Simulation summary

We ran r2SCAN on Mg7Cu2Ga2 (space group C2/m) and found that its EFG V_zz (Cu) is 1.29 ×10²¹ V/m², its EFG asymmetry (Cu) is 0.44, its Cu quadrupolar coupling magnitude is 6.86 MHz, its highest nuclear quadrupole resonance frequency of copper is 3.54 MHz, its EFG V_zz (Ga) is 1.83 ×10²¹ V/m² and its EFG asymmetry (Ga) is 0.89.

We ran r2SCAN on BaY4S6 (space group Cmcm) and found that its absorption cross section per unit volume of a small sphere in water from 400 to 700 nm is 7.1 μm²/μm³ and its absorption cross section per unit volume of a small sphere in water from 700 to 1350 nm is 22 μm²/μm³.

We ran r2SCAN+rVV10 on C14H12F3NO4 (space group P-1) and found that its electron effective mass at 3° from the normal to the ac plane is 3.8 m0 and its electron m* (∥ a) is 18 m0.

We ran r2SCAN on Na3UNp2N6 (space group C2/m) and found that its net magnetization is 0.33 T.

When BaPt2GaSn (space group P4/nmm) is calculated with r2SCAN, the heat of formation is -0.8 eV per atom.

We ran r2SCAN+rVV10 on Rb2NdSmS4 (space group P2/m) (remark: 4f levels left out) and found that its energy above the convex hull is 1 meV per atom and its density is 4.31 g/cm^3.

When Mn4Si5O15 (space group P-1) is calculated with r2SCAN+U, the electron m* (∥ a) is 1.1 m0.

We ran r2SCAN+rVV10 on C16H22Fe3N2O20P4 (space group P-1) and found that its relative change in magnetic moment per unit volumetric strain, (dM/M)/(dV/V) is -0.11 and its bulk modulus is 22.5 GPa.

We ran r2SCAN+rVV10 on VF5 (space group Pnma) and found that its average Bader volume of V is 5.9 Å^3 and its average Bader volume of F is 14.8 Å^3.

When Ni3PtCu (space group C2/m) is calculated with r2SCAN, the Ni 3d partial density of states at the Fermi level per eV per Ni atom is 1.06, the Pt 5d partial density of states at the Fermi level per eV per Pt atom is 0.62 and the Cu 3d partial density of states at the Fermi level per eV per Cu atom is 0.21.

We ran HSE06+SOC on Cu2GeTeSe2 (space group Imm2) and found that its conduction-band effective mass along the lightest axis is 0.17 m0, its electron effective mass along the heaviest direction is 0.40 m0, its m*_DOS (electrons) is 0.46 m0, its effective conduction band density of states (300 K) is 7.8e+18 cm⁻³, its valence-band hole effective mass is 0.36 m0 and its effective mass of holes m_h along the lowest-mass direction is 0.19 m0.

When CaMoF6 (space group R-3) is calculated with HSE06, the size of the largest magnetic moment inside any molybdenum atomic sphere is 1.12 μB.

We ran r2SCAN+rVV10 on AgCoTe4 (space group C2/m) and found that its single-crystal elastic constant C46 is 4.8 GPa.

We ran r2SCAN on VPt7 (space group I4/mmm) and found that its absorption cross section per unit volume of a small sphere in water from 400 to 700 nm is 10 μm²/μm³ and its absorption cross section per unit volume of a small sphere in water from 700 to 1350 nm is 2.3 μm²/μm³.

We ran r2SCAN+rVV10 on C10H15N3O2 (space group P2/c) and found that its Pugh ratio (K/G) is 3.46, its longitudinal wave velocity is 3.60 km/s, its shear-wave speed c_s is 1.64 km/s, its mean acoustic wave velocity is 1.85 km/s, its Debye temperature is 273 K and its minimum phonon thermal conductivity is 0.94 W/(m·K).

When Tl2Cu2SnS4 (space group Ibam) is calculated with r2SCAN, the energy above the convex hull is 35 meV per atom, the cohesive energy of the solid is 3.42 eV per atom, the density is 6.28 g/cm^3 and the ΔH_f (incl. SOC) is -0.377 eV per atom.